DFT results

crystal, space group, case, functional, average volume per atom [Å^3/atom]
HgZn2SSe2, Cm, -, PET-MAD-S 1.6 (machine-learned potential), 23.6
AlVO4 (aluminum orthovanadate), "F-43m, no. 216", +1% (001) biaxial strain, r²SCAN, 21.0
Al1 Hf1 Ti6, "P-6m2, no. 187", +1% (0001) biaxial strain, PET-OMat-S (machine-learned potential), 18.0
Br6 In2 La1 Na1, "R3, no. 146", -, PET-OMAD-S (machine-learned potential), 35.4
MoTaNbC3, P4mm, -, HSE06, 10.7
ordered VW0.5Mo0.5, "Fm-3m, no. 225", under 3 GPa, LAK, 14.7
Cl2 Cs2 F4 Pt1, "I4/mmm, no. 139", uniaxially strained by -2% along [001], PBEsol, 22.5
Mo2 Si8 Ti1 W1, "P4/mmm, no. 123", -, MS0, 13.5